First-principles data

formula, space group, case, method, remark, result
gas-phase reaction Sn(OMe)4 + HF → SnF(OMe)3 + MeOH, -, -, ωB97M(2)//PBE0-D3(BJ), not checked against measurements, enthalpy change of the reaction at 298 K -31.3 kJ mol⁻¹
gaseous InI, -, -, PBE0-D3(BJ), -, "In-I bond distance, center to ligand 2.774 Å; IAO atomic charge at the In center 0.31 e; QTAIM charge on the central In 0.58 e"
amorphous In-Ga-Zn oxide (In:Ga:Zn = 3:1:1), -, "In atom (bonded to 5 O at 2.07 to 2.16 Å), defect-free, quenched sample 2", HSE06 on r2SCAN geometries, "such values missed their lab check, which had only other elements; a learned potential made the glass", nuclear quadrupole interaction constant C_Q(¹¹⁵In) 321 MHz
molybdenum silicide (MoSi2), "I4/mmm, #139", tin-on-molybdenum substitution, GGA-PBEsol, not checked against measurements; may not be converged with the cell's size, "formation energy relative to the most stable Sn site in the extreme Mo-rich limit, where a native defect has zero formation energy 7.64 eV; formation energy relative to the most stable Sn site in the extreme Si-rich limit, where a native defect has zero formation energy 0.00 eV; formation energy relative to the most stable Sn site, at the midpoint of the chemical potential range 3.32 eV"